When tetragonal PbTiO3 is calculated with PBEsol+U, the lowest Γ-point phonon frequency excluding acoustic modes (imaginary reported as negative) is 51.22 cm^-1.